DFT results

Formula	Case	Method	Remark	Result
clean, distorted cubic TaN(100) surface	surface Ta atom (bonded to 3 N, and to 2 O of the adsorbate; 0.2 Å above the adsorbate-free surface's top heavy atom) beside reacted O3 (split into 3 × O (on Ta)), coverage 0.65 per nm²	r²SCAN ΔSCF on r²SCAN+rVV10 geometries	its lab check passed, but had no case like this; the thin slab distorts; the surface is metastable, as it has a lower form; the slab is probably too thin, so it may be 0.4 eV off; its calibration, in a metal, may not carry over; other products may be lower	Fermi-referenced Ta 4f7/2 XPS binding energy calibrated to a single measured peak 24.61 eV
W at the (10-13)[1-210] symmetric tilt grain boundary in hcp Ru	substituting for Ru, 2.25 solute atoms per nm²	r²SCAN	-	nearest-neighbor W-Ru distance (shortest) 2.70 Å; Bader charge of the W solute 0.89 e; segregation-induced normal expansion of the grain boundary, relative to the undecorated boundary 0.02 Å
clean (111) facet of bixbyite-structured In2O3	C atom (in C2H3O2; bonded to 3 H and C) of reacted acetic acid (split into C2H3O2 (on In) and H (on O)), coverage 0.56 per nm²	r²SCAN+rVV10	other products may be lower	C-H bond distance 1.09 Å; C-C bond distance 1.50 Å; vertical distance above the highest heavy atom of the adsorbate-free surface 2.7 Å
180° ferroelectric domain wall parallel to (100) in the polar orthorhombic (Pca2_1) phase of HfO2	with the tetragonal pattern reversed and the polar layers in register, strained across the polar axis by 0% along a and +1.5% along b	LDA on r²SCAN+rVV10 geometries	not checked against measurements	domain-wall energy 293.7 mJ/m²; Eb for moving the whole wall by one step via oxygen crossing the cation plane 22.4 mJ/m²
tetragonal (P42/nmc) Hf0.5Zr0.5O2 with Sc on 6.25% of the cation sites, compensating vacancies on 1.56% of the O sites and uncompensated vacancies on 3.12% of the O sites	stress-free, one quasi-random Hf15Zr15Sc2O61 cell	HSE	not checked against measurements; the tetragonal cell is distorted, and is tetragonal only on average	theoretical band gap (counting any defect levels) 1.8 eV
bare TiN(100)	tricarbonyl(2,3-dimethylbutadiene)ruthenium adsorbed on a full inhibitor layer of butanethiol (bound by BuSH → C4H9S* + ½ H2; 5.6 per nm²), less one molecule per cell,, 1.78 nm² cell	optB88-vdW//r²SCAN+rVV10	not checked against measurements; its electronic state is in doubt; the reference layer relaxed to a lower form	energy change on adsorption of the intact molecule (negative if bound) -0.64 eV
Al at the [1-10]-tilt Σ11 (332) symmetric grain boundary in fcc Cu	0.83 solute atoms per nm²	GGA-PBEsol	the same calculation in r2SCAN missed its lab check	E_seg at the most stable site (reference: most stable site in bulk Cu, negative = bound) -0.16 eV
V_O in a-In-Ga-Zn-O (In:Ga:Zn = 1:1:4)	156-atom sample no. 5	r²SCAN	a learned potential made the glass; not checked against measurements; the RPA puts such levels lower in energy; corrected for the glass's own relaxation	E_CBM − ε(+2/0), each charge state in its own ground-state site -0.34 eV
MgO	S substituting for O, charge 0, atom: Mg with 5 O at 1.97 to 2.15 Å and 1 S at 2.28 Å, 2.3 Å from the defect	PBEsol ΔSCF on r²SCAN geometries	such values missed their lab check, which had only other elements; the frozen core may make Mg's shifts 10 to 20% too large	Mg 2p binding energy shift with respect to the pristine bulk -0.12 eV
one Ta atom on suspended single-layer 1H-MoSe2 with a vacancy cluster of one Mo plus its six nearest-neighbour Se atoms	-	rev-vdW-DF2 on r²SCAN+rVV10 geometries	not checked against measurements; the empty opening is metastable; leaving the opening costs more	ΔE‡ for passage through the sheet, relative to the landing site 0.79 eV
(Al, Sb) co-doped rutile TiO2 with 2 Al and 2 Sb on Ti sites in 8 formula units	lowest arrangement found, stress-free, space group Cmmm	r²SCAN+rVV10	not checked against measurements	average Ti–ligand bond length 1.951 Å; minimum first-shell bond length R_min of Ti 1.903 Å; effective coordination number of Ti 5.9; Δr_max(Ti) from the ideal site 0.07 Å; average Al–ligand bond length 1.918 Å; minimum first-shell bond length R_min of Al 1.902 Å
amorphous Si3N4 with surface densities of 4.3 NH2 and 4.3 NH per nm²	H2O adsorbed on a full inhibitor layer of hexafluoroacetylacetone (enol) (bound by Hhfac + NH2* → C5HO2F6* + NH3; 1.7 per nm²), 1.16 nm² cell, gas at 10 Pa	transition-state theory on rev-vdW-DF2//r²SCAN+rVV10	r2SCAN+rVV10 missed its lab check on layers' densities and losses; one patch of a glass that a learned potential made; the slab has a lower form	common logarithm of the fraction of sites occupied by the intact molecule at equilibrium at 250 °C, disregarding reactions -8.6
parallel bilayer of GaSe-type AlS on H-MoTe2 in AbA CaaC stacking	sites lettered from the bottom, anions in capitals, strained to a common lattice	optB86b-vdW	not checked against measurements	theoretical band gap 0.7 eV
bare W(110)	(cyclopentadienyl)tris(dimethylamido)hafnium adsorbed on a full inhibitor layer of butanal (bound by butanal → C4H7O* + ½ H2; 4.0 per nm²), less one molecule per cell,, 1.48 nm² cell	optB88-vdW//r²SCAN+rVV10	not checked against measurements	energy change on adsorption of the intact molecule (negative if bound) -1.15 eV
H-covered Ni(111) at a coverage of 28.9 H atoms/nm², starting from the clean surface	0.62 nm² cell	r²SCAN+rVV10	this method missed its lab check on level shifts	Φ 5.07 eV; ΔWF vs. unmodified surface 0.13 eV
the gas-phase dissociative electron attachment e⁻ + AlHF2 → AlHF + F⁻	-	ωB97M-V//ωB97X-D3(BJ)	not checked against measurements	thermochemical onset at 0 K 3.45 eV